Simulation summary

Ag₈Sn₃ intermetallic (No. 12), (1 0 0) surface plane, 4.5 Å film
functional: TASK
work function: 3.82 eV

Ca₂Au₂Al intermetallic (No. 15), (1 0 0) surface plane, 14.8 Å film
functional: PBEsol
work function: 2.81 eV

CaPtGa₂ intermetallic (No. 63), (0 0 1) surface plane, 13.8 Å film
functional: HSE06
work function: 4.10 eV

francium chromium selenide FrCrSe₂ (No. 160), (11-20) surface plane, 7.7 Å film
functional: PBEsol
work function: 2.15 eV

Ca₂Ir₂In intermetallic (No. 127), (1 0 0) surface plane, 13.7 Å film
functional: PBEsol
work function: 3.09 eV

TiSiSb (P4/nmm), (100) surface, 10.8 Å film
functional: r²SCAN+D3(BJ)-ATM
work function: 4.33 eV

BaYPt2P2 (P-3m1), (11-20) surface, 8.2 Å film
functional: PBEsol
work function: 3.71 eV

Nb₂Pt intermetallic (No. 140), (1 0 1) surface plane, 6.0 Å film
functional: PBEsol
work function: 4.41 eV